Simulation summary

Formula & Space group & Method & Remark & Result & measured \\
\hline
Ti2Co2Ag & P4/mbm & r²SCAN & - & Néel point 180 K; mean-field ordering temperature 204 K; paramagnetic Curie temperature θp 84 K; energy width of the spin-wave spectrum 250 meV; maximum magnon propagation speed 59 km/s; minimum spin-wave velocity 47 km/s & - \\
Ca3Fe4Si4 & I-43m & r²SCAN & - & Néel point 405 K; mean-field ordering temperature 697 K; energy width of the spin-wave spectrum 208 meV & - \\
TiVCu4Al2 & P4/mmm & r²SCAN & With all its spins parallel, the crystal lies 42 meV per spin above this order in r2SCAN, which is far more than in the model. So its spins don't follow the model, and none of these values can be relied on & Néel point 226 K; mean-field ordering temperature 300 K; paramagnetic Curie temperature θp 166 K; maximum magnon propagation speed 45 km/s & - \\
NiPS3 & C2/m & r²SCAN & - & Néel point 120 K; mean-field ordering temperature 219 K; energy width of the spin-wave spectrum 68 meV; maximum magnon propagation speed 40 km/s; minimum spin-wave velocity 7.2 km/s & Néel temperature = 155 K (monoclinic, bulk, approximate) \\